{"compound": "tetragonal In3P2As", "space_group": "I-4m2, tetragonal", "system": "neutral vacancy on the As sublattice, 30-atom cell, chemical potentials of the pure elements", "method": "PW91", "remark": "doubtful: it includes the strain energy of another functional's geometry", "formation energy [eV]": 1.79}
{"compound": "monoclinic ordered TiSi0.5Ge0.5", "space_group": "C2/m, monoclinic", "system": "neutral Ti on the Ge site, 32-atom cell, chemical potentials of the pure elements", "method": "PET-OMAD-S (machine-learned potential)", "formation energy [eV]": 0.27}